Calculated properties

α-cristobalite SiO2(101) surface with 4.9 single silanol groups per nm², band of the bend of CH bonded to two C and Ru (mixed with the C-C stretch of CH bonded to two C and Ru; the 3rd highest in wavenumber of 5 such; 2 modes per cell) at the reacting site before the step O-Ru(C5H5)* + H2O + H2O → O-Ru(OH)* + CpH + H2O (earlier: RuCp2 binds at O-H and loses Cp as CpH), slab model with a cell area of 1.6 nm² / r²SCAN+rVV10 / share of the assigned vibration in the band: 79 %